DFT results

Calculations on the reaction Ru(tmm)(CO)3 → C7H5O3Ru* + H* (by C-H scission, and then H2O leaves to the gas; Ru(tmm)(CO)3 = tricarbonyl(trimethylenemethane)ruthenium) at a full inhibitor layer of aniline (bound by aniline + OH* → C6H6N* + H2O; 3.6 per nm²) on wurtzite CoO(0001) with 5.7 bridging OH per nm² (a model of cobalt's native oxide) (1.40 nm² cell, gas at 10 Pa) with transition-state theory on HSE06-D3(BJ)//r2SCAN+rVV10 (remark: not checked against measurements; an upper limit; from a constrained structure, not a true saddle; other bonds change too; with estimated vibrations) yield a log10(k_−1/s⁻¹) for the reverse step at 250 °C of 11.3.